DFT results

Ru (space group P6_3/mmc, hexagonal), decohesion at a (0001) layer of copper atoms substituting for ruthenium, 15.79 Cu per nm² or 1 per primitive cell of the plane, neutral cell, cut between atomic planes 2.13 Å apart by r2SCAN meta-GGA → normal traction Tn at rigid opening δ = 2.2 Å 5.24 GPa
cubic Y2O3 (space group Ia-3, cubic), germanium incorporated on the yttrium sublattice, on the Y site with 6 O neighbours at a mean 2.28 Å, net spin 0 μB at charge -1 and 1 μB at charge -2, in a metastable form at charge -1 by r2SCAN + one-dimensional multiphonon theory with HSE06 coupling (remark: one vibration describes it poorly; such values missed their lab check badly, and real capture can be far faster) → electron-capture cross section of the -1 charge state at room temperature, direct multiphonon process 1.3e-20 cm²
V_O–2H complex in amorphous InGaZnO4 (quench rate 3 K/ps), mean over sites by HISS + transition-state theory with r2SCAN prefactors (remark: a learned potential made the glass; not checked against measurements; in r2SCAN it would probably ionise first at some sites) → log10 k, k in s⁻¹, for the lowest-barrier conversion of two H on metals into H2, charge state 0, 100 °C -6.6, log10 k, k in s⁻¹, for the lowest-barrier conversion of two H on metals into H2, charge state 0, 250 °C -0.9, log10 k, k in s⁻¹, for the lowest-barrier conversion of two H on metals into H2, charge state 0, 400 °C 2.3
fcc copper Σ9 (114)[1-10] symmetric tilt grain boundary, pulled along its normal at 0 K with the lateral lattice held, 54-site bicrystal 2.5 Å across at its narrowest with boundaries 12 Å apart, 450 eV cutoff, strain counted from the clean bicrystal's length, tension positive by RPBE (remark: a lower structure of the boundary may exist; the cell's two boundaries interact) → σnn(ε = 0%) 0.5 GPa, σnn(ε = 3%) 4.4 GPa, σnn(ε = 6%) 7.3 GPa
amorphous Ga-Zn oxide (Ga:Zn = 1:5), Zn atom (bonded to 4 O; 2.56 Å from the defect) at interstitial H (charge +1; as a hydroxyl; nearest metals Zn at 2.4 Å, Zn at 2.6 Å, Zn at 3.1 Å, Ga at 3.1 Å and Zn at 3.1 Å) by LAK on r2SCAN geometries (remark: such values missed their lab check; a learned potential made the glass) → ⁶⁷Zn quadrupolar coupling constant C_Q 17.4 MHz
hydrogenated amorphous silicon carbide (a-SiC:H, 42 at.% H, Si40C44H60 cell), reaction Si-C + H2S → Si-SH + H-C of one molecule with one Si-C bond, at one 1.9 Å bond picked for a low transition state, with the attacked Si bonded to 4 C, and the leaving C to 4 Si at angles of 84°, 104° and 136° to the bond by transition-state theory on r2SCAN+rVV10 (remark: not checked against measurements; the glass is a bond-switching model; rough, as the saddle's unstable mode wasn't resolved; no tunnelling or back reaction) → log10 prefactor (s⁻¹, incl. ZPE term, 25 °C) 12.2, log₁₀ of the elementary-step rate constant in s⁻¹ once the molecule has reached the bond, at 400 °C 2.3, log₁₀ of the pseudo-first-order rate constant per bond in s⁻¹, in equilibrium with gas at 1 bar and 400 °C -6.5, log10 prefactor (s⁻¹, incl. ZPE term, 400 °C) 12.3, log₁₀ of the elementary-step rate constant in s⁻¹ once the molecule has reached the bond, at 900 °C 6.5, log₁₀ of the pseudo-first-order rate constant per bond in s⁻¹, in equilibrium with gas at 1 bar and 900 °C -1.6
gas-phase protolysis Pt(CH3)CpF2 + HF → PtCpF3 + CH4 by transition-state theory with Eckart tunneling on ωB97M-V//ωB97X-D3(BJ) (remark: this method missed its lab check on rates) → log10 k at 100 °C (high-pressure limit, k in cm³ molecule⁻¹ s⁻¹) -43.3, log10 k at 200 °C (high-pressure limit, k in cm³ molecule⁻¹ s⁻¹) -36.9, log10 k at 300 °C (high-pressure limit, k in cm³ molecule⁻¹ s⁻¹) -32.6, log10 k at 400 °C (high-pressure limit, k in cm³ molecule⁻¹ s⁻¹) -29.6
sapphire (Al2O3), interstitial platinum, net spin 1 μB at charge +3 and 0 μB at charge +2 by HSE06 hybrid DFT (remark: the same atoms are lower as another defect) → (3+/2+) charge transition level above the VBM 2.73 eV, (3+/2+) charge transition level below the CBM 5.38 eV